1. Ga2AlInP4 (gallium aluminum indium phosphide) (Pm): r²SCAN (remark: doubtful: it includes the strain energy of another functional's geometry) energy of mixing ΔE$_{mix}$ (reference states: GaAlP$_{2}$ and GaInP$_{2}$, both in space group Pm) 10.44 meV/atom